When Cd₃Te₂F₂ [P4₂/nmc, No. 137] is calculated with r2SCAN+rVV10, the net spin moment is 0.0 μB per atom.
We ran DFT (r2SCAN) on W2Ni15GaSb2 [R-3m] and found that its net spin moment is 0.0 μB per atom.
When Ga₃Ba₂TlTe₂Se₆ [P2/m, No. 10] is calculated with DFT (r2SCAN), the net spin moment is 0.0 μB per atom.
We ran DFT (r2SCAN) on Ti3P-type Ta₃Si and found that its net spin moment is 0.0 μB per atom.
When cobalt gallium oxide (CoGa₅O₉) [P3̄, No. 147] is calculated with DFT (r2SCAN), the net spin moment is 0.0 μB per atom.
We ran DFT (r2SCAN) on intermetallic Ta₃Os [P4/nmm, No. 129] and found that its net spin moment is 0.0 μB per atom.
When Mn2WSi [Fm-3m] is calculated with r2SCAN+rVV10, the net spin moment is 0.0 μB per atom.
We ran DFT (PBEsol) on copper beryllium aluminum oxide (CuBe₃AlO₅) [P6₃mc, No. 186] and found that its net spin moment is 0.0 μB per atom.
We ran DFT (PBEsol) on rhenium aluminum silicide (ReAlSi) [I4mm, No. 107] and found that its net spin moment is 0.0 μB per atom.
When Mg3In4Ga [I4/mmm] is calculated with DFT (r2SCAN), the net spin moment is 0.0 μB per atom.
We ran r2SCAN+U on Ni3V2O8 [R-3m] and found that its net spin moment is 0.0 μB per atom.
We ran DFT (r2SCAN) on tantalum indium carbide (Ta₂In₂C) [P3̄m1, No. 164] and found that its net spin moment is 0.0 μB per atom.
When hafnium mercury boride (Hf₂Hg₂B₃) [P3̄m1, No. 164] is calculated with r2SCAN+rVV10, the net spin moment is 0.0 μB per atom.
We ran r2SCAN+rVV10 on (H3O)8NiSn3(Cl2)Cl22·32H2O [P1] (remark: the magnetic order is undecided) and found that its net spin moment is 0.0 μB per atom.
We ran hybrid DFT (HSE06) on Zn3WN4 [I-42m] and found that its net spin moment is 0.0 μB per atom.
When Y₇GeSi₈O₂₇N [P1, No. 1] is calculated with PBE0, the net spin moment is 0.0 μB per atom.
We ran DFT (r2SCAN) on molybdenum cobalt boride (Mo₂CoB₂) [Immm, No. 71] and found that its net spin moment is 0.0 μB per atom.
When Bi2NiO4 [P4/ncc] is calculated with r2SCAN+U, the net spin moment is 0.0 μB per atom.
When Ga₄Se₃S [P6₃mc, No. 186] is calculated with r2SCAN+rVV10, the net spin moment is 0.0 μB per atom.
When niobium iron germanide (NbFeGe₂) [Pbam, No. 55] is calculated with DFT (r2SCAN), the net spin moment is 0.0 μB per atom.
When Mg₂PI [P3̄m1, No. 164] is calculated with hybrid DFT (HSE06), the net spin moment is 0.0 μB per atom.
When Rb2LaTi2O6F [I4/mmm] is calculated with hybrid DFT (HSE06), the net spin moment is 0.0 μB per atom.
We ran r2SCAN+rVV10 on La3InTe2 [Immm] and found that its net spin moment is 0.0 μB per atom.
We ran DFT (r2SCAN) on MoNb₁₁Ga₃MnO₃₆ [P1, No. 1] (remark: the magnetic order is undecided) and found that its net spin moment is 0.1 μB per atom.
We ran hybrid DFT (HSE06) on PbO [Pbcm] and found that its net spin moment is 0.0 μB per atom.
When zirconium indium boride (Zr₂InB₃) [P3̄m1, No. 164] is calculated with DFT (r2SCAN), the net spin moment is 0.0 μB per atom.
When magnesium zinc gallium selenide (Mg₈Zn₃GaSe₁₂) [Cm, No. 8] is calculated with HSEsol, the net spin moment is 0.0 μB per atom.
We ran HSE06+D3 on cesium lithium copper telluride (Cs₈Li₅Cu₃Te₈) [P6̄m2, No. 187] and found that its net spin moment is 0.0 μB per atom.
When indium tin bismuth telluride (In₄SnBi₂Te) [I4̄2m, No. 121] is calculated with r2SCAN+rVV10, the net spin moment is 0.0 μB per atom.
We ran DFT (r2SCAN) on Ti2AlB2 [Cmmm] and found that its net spin moment is 0.0 μB per atom.
We ran DFT (r2SCAN) on scandium rhodium oxide (ScRhO₃) [R32, No. 155] and found that its net spin moment is 0.0 μB per atom.
We ran DFT (r2SCAN) on hafnium titanium nitride (Hf₄Ti₁₀N₁₅) [P4/n, No. 85] and found that its net spin moment is 0.0 μB per atom.